{"compound": "LiCoO2", "space_group": "P-1", "method": "DFT (r2SCAN)", "magnetization M [μB/atom]": 0.00}
{"compound": "CaEuO2", "space_group": "R-3m, rhombohedral", "method": "DFT (PBE)", "magnetization M [μB/atom]": 0.00}
{"compound": "BaThBr6", "space_group": "Pmma, orthorhombic", "method": "DFT (r2SCAN)", "magnetization M [μB/atom]": 0.00}
{"compound": "MnPb8O", "space_group": "P3m1, trigonal", "method": "DFT (r2SCAN)", "magnetization M [μB/atom]": 0.00}
{"compound": "KNdTe4", "space_group": "P4/nbm, tetragonal", "method": "r²SCAN+rVV10", "remark": "4f moments left out", "magnetization M [μB/atom]": 0.00}
{"compound": "beta-nickel pyroarsenate", "method": "r²SCAN+U", "magnetization M [μB/atom]": 0.00}
{"compound": "RbLuMgSe3", "space_group": "Cmcm, orthorhombic", "method": "r²SCAN+rVV10", "magnetization M [μB/atom]": 0.00}
{"compound": "Rb2Fe2O5", "space_group": "P4/nmm, tetragonal", "method": "r²SCAN+U", "remark": "the magnetic order is undecided", "magnetization M [μB/atom]": 0.00}
{"compound": "Cs12Fe2Mo4O21", "space_group": "P1, triclinic", "method": "r²SCAN+U", "magnetization M [μB/atom]": 0.00}
{"compound": "U3Si2C2", "space_group": "I4/mmm, tetragonal", "method": "DFT (r2SCAN)", "remark": "the magnetic order is undecided", "magnetization M [μB/atom]": 0.98}
{"compound": "PdCu6Zn", "space_group": "P4/mmm", "method": "DFT (r2SCAN)", "magnetization M [μB/atom]": 0.00}
{"compound": "CsAlS2", "space_group": "C2/c, monoclinic", "method": "DFT (PBE)", "magnetization M [μB/atom]": 0.00}
{"compound": "MgIn2Se4", "space_group": "R-3m", "method": "hybrid DFT (HSE06)", "magnetization M [μB/atom]": 0.00}
{"compound": "nickel oxide (NiO)", "space_group": "P6_3/mmc, hexagonal", "method": "DFT (r2SCAN)", "magnetization M [μB/atom]": 0.00}
{"compound": "MgCdTe2", "space_group": "I-42d, tetragonal", "method": "r²SCAN+rVV10", "magnetization M [μB/atom]": 0.00}
{"compound": "Ca2Lu2O5", "space_group": "R3m", "method": "DFT (r2SCAN)", "magnetization M [μB/atom]": 0.00}